Calculated properties

* the aqueous cleavage of the Si-N bond of SiF3-NHSiH3 (a cluster model of silicon nitride) by two HF, 3 further explicit waters, etchant at 1 mol/L, its parts already together, associative path: PBE0-D3(BJ)/SMD//B3LYP-D4 (remark: this method missed its lab check; no saddle was found, so a constrained structure stands in for it) ΔG_TS4 relative to the sum of the isolated reactants (Si-N scission, T = 25 °C) -15.5 kJ/mol
* aqueous-phase germanium–silicon bond oxidation of Ge(SiH₃)(OH)₂-SiH₃ (a model cluster for SiGe) with H₂O₂ as the oxidant and F⁻ present, 3 additional explicit water molecules, 1 M preassociated etchant, stepwise oxidation: ωB97M-V/SMD//B3LYP-D4 (remark: this method missed its lab check) Gibbs energy of the fourth transition state relative to the separated reactants (Ge-O forms, O-O breaks and 2 H transfers, 25 °C) 69.2 kJ/mol, product-complex free energy at 25 °C, referenced to the free reactants -453.3 kJ/mol
* Si(NH₂)₂F-NHSiH₃ + H₃PO₄ reaction in water (Si–N bond breaking, silicon nitride cluster model), explicit solvation by 2 further H2O, 1 mol dm⁻³ etchant, by an associative mechanism: ωB97M-V/C-PCM//B3LYP-D4 (remark: this method missed its lab check; in ωB97M-V/SMD it lies below a neighboring minimum, so is no barrier from that side) Gibbs free energy of the fourth transition state (H transfer) relative to the separated reactants at 25 °C -64.2 kJ/mol, ΔG (separated reactants → TS5, H transfer, T = 25 °C) -53.3 kJ/mol
* aqueous-phase scission of the silicon–oxygen bond in SiF₃-OSi(OH)₃ (a molecular model for SiO₂) by HF, explicit solvation by 3 further H2O, 1 mol dm⁻³ etchant, by an associative mechanism: r²SCAN-D4/SMD//B3LYP-D4 (remark: this method missed its lab check) ΔG_TS4 relative to the sum of the isolated reactants (Si-O scission, T = 25 °C) 12.1 kJ/mol, product-complex free energy at 25 °C, referenced to the free reactants 1.2 kJ/mol
* aqueous-phase scission of the tantalum–oxygen bond in TaO(OH)₂-OTaO(OH)₂ (a molecular model for Ta₂O₅) by H₂O₂ (whose oxygen–oxygen bond stays intact), plus 3 explicit H2O, etchant conc. 1 M, route beginning with attachment of the incoming group to the metal: PBE0-D3(BJ)/SMD//B3LYP-D4 (remark: this method missed its lab check; includes the metal's uptake of water; the metal may hold too few waters; forms with a further bridge, which can be much lower, were left out) G(TS4) − G(separated reactants) at 25 °C (TS4 involving 2 H transfers) -36.7 kJ/mol, Gibbs energy of the fourth intermediate relative to the separated reactants (with the bond whole and a new group other than water on the metal, 25 °C) -69.1 kJ/mol, free-energy difference at 25 °C (fifth transition state, with Ta–O cleavage, minus separated reactants) -28.6 kJ/mol, product-complex free energy at 25 °C, referenced to the free reactants -48.3 kJ/mol
* aqueous GeHF₂-SiH₃ + F⁻ reaction (Ge–Si cleavage, SiGe cluster model), explicit solvation by 3 further H2O, 1 mol dm⁻³ etchant, by an associative mechanism: DLPNO-CCSD(T)/CBS//B3LYP-D4 plus ωB97M-V/SMD solvation (remark: this method missed its lab check) G(TS4) − G(separated reactants) at 25 °C (TS4 involving 2 H transfers) 154.2 kJ/mol, product-complex free energy at 25 °C, referenced to the free reactants -14.2 kJ/mol
* water-induced Si–O bond scission in aqueous SiF₃-OSi(OH)₂F (a molecular model of SiO₂), associative route in pure H₂O, 3 explicit waters in addition to the reactants: ωB97M-V/C-PCM//B3LYP-D4 (remark: this method missed its lab check) ΔG_TS4 relative to the sum of the isolated reactants (Si-O scission, T = 25 °C) 25.4 kJ/mol, product-complex free energy at 25 °C, referenced to the free reactants 26.5 kJ/mol
* Si-N bond breaking by acid hydrolysis (H₃O⁺, aqueous) in the Si(NH₂)₃-NHSi(CH₃)₃ cluster model of SiCN, explicit solvation by 3 further H2O, 1 mol dm⁻³ etchant, by an associative mechanism: r²SCAN-D4/SMD//B3LYP-D4 (remark: this method missed its lab check; in ωB97M-V/SMD it lies below a neighboring minimum, so is no barrier from that side) Gibbs free energy of the fourth transition state (H transfer) relative to the separated reactants at 25 °C -56.0 kJ/mol
* Si–H bond oxidation in Si(OH)F₂-H by aqueous peracetic acid (PAA), stepwise oxidative pathway, 1 M etchant, 3 added explicit waters: r²SCAN-D4/SMD//B3LYP-D4 (remark: this method missed its lab check) Gibbs energy of the fourth transition state relative to the separated reactants (H-O forms, Si-H breaks and O-O breaks, 25 °C) 37.1 kJ/mol, product-complex free energy at 25 °C, referenced to the free reactants -438.1 kJ/mol
* aqueous cleavage of the Sn-O bond of Sn(CH3)(OH)2-OSn(OH)2CH3 (a cluster model of a tin-oxo resist) by HF2⁻, plus 3 explicit H2O, etchant conc. 1 M, route beginning with attachment of the incoming group to the metal: LC-ωPBE-D3(BJ)/SMD//B3LYP-D4 (remark: this method missed its lab check; includes the metal's uptake of water; the metal may hold too few waters; forms with a further bridge, which can be much lower, were left out) ΔG_TS4 relative to the sum of the isolated reactants (Sn-O scission, T = 25 °C) -15.6 kJ/mol, product-complex free energy at 25 °C, referenced to the free reactants -36.5 kJ/mol
* Si(NH₂)₃-NHSiF₃ + HF reaction in water (Si–N bond breaking, silicon nitride cluster model), explicit solvation by 3 further H2O, 1 mol dm⁻³ etchant, by an associative mechanism: ωB97M-V/C-PCM//B3LYP-D4 (remark: this method missed its lab check) ΔG_TS4 relative to the sum of the isolated reactants (Si-N scission, T = 25 °C) 17.1 kJ/mol, product-complex free energy at 25 °C, referenced to the free reactants -58.4 kJ/mol
* aqueous Si(OSiH₃)F₂-OSiH₃ + H₂F₃⁻ reaction (Si–O cleavage, SiO₂ cluster model), explicit solvation by 3 further H2O, 1 mol dm⁻³ etchant, by an associative mechanism: ωB97M-V/SMD//B3LYP-D4 (remark: this method missed its lab check) ΔG_TS4 relative to the sum of the isolated reactants (Si-O scission, T = 25 °C) 6.7 kJ/mol, product-complex free energy at 25 °C, referenced to the free reactants -8.8 kJ/mol
* the aqueous cleavage of the Si-N bond of Si(NH2)2F-NHSiH3 (a cluster model of silicon nitride) by HF2⁻, 2 further explicit waters, etchant at 1 mol/L, associative path: PBE0-D3(BJ)/SMD//B3LYP-D4 (remark: this method missed its lab check; in ωB97M-V/SMD it lies below a neighboring minimum, so is no barrier from that side) Gibbs free energy of the fourth transition state (H transfer) relative to the separated reactants at 25 °C 12.0 kJ/mol
* the aqueous cleavage of the Si-N bond of Si(NH2)2F-NHSiH3 (a cluster model of silicon nitride) by acid hydrolysis with H3O⁺, 3 further explicit waters, etchant at 1 mol/L, associative path: PBE0-D3(BJ)/SMD//B3LYP-D4 (remark: this method missed its lab check) Gibbs energy of the Si–O bond-forming transition state TS4 referenced to infinitely separated reactants at 25 °C -35.7 kJ/mol, ΔG(INT4) vs. separated reactants (adduct, 25 °C) -48.5 kJ/mol, Gibbs free energy change from the isolated reactants to the fifth transition state, which involves 3 hydrogen transfers, at 25 °C -33.8 kJ/mol, relative Gibbs energy of intermediate 5 (adduct, 25 °C, separated reactants = 0) -90.2 kJ/mol, ΔG‡ of the Si-N bond-breaking transition state TS6 with respect to the separated reactants at 25 °C -62.4 kJ/mol, product-complex free energy at 25 °C, referenced to the free reactants -98.6 kJ/mol
* Si-N bond breaking by H₃PO₄(aq) in a cluster model of polysilazane or H-rich silicon nitride (SiH(NH₂)₂-NHSiH₃), explicit solvation by 3 further H2O, 1 mol dm⁻³ etchant, by an associative mechanism: ωB97M-V/C-PCM//B3LYP-D4 (remark: this method missed its lab check; in ωB97M-V/SMD it lies below a neighboring minimum, so is no barrier from that side) Gibbs free energy of the fourth transition state (H transfer) relative to the separated reactants at 25 °C -44.3 kJ/mol
* aqueous Si(OSiH₃)F₂-OSiH₃ + F⁻ reaction (Si–O cleavage, SiO₂ cluster model), explicit solvation by 3 further H2O, 1 mol dm⁻³ etchant, by an associative mechanism: ωB97M-V/SMD//B3LYP-D4 (remark: this method missed its lab check) ΔG_TS4 relative to the sum of the isolated reactants (Si-O scission, T = 25 °C) 30.5 kJ/mol, product-complex free energy at 25 °C, referenced to the free reactants 0.7 kJ/mol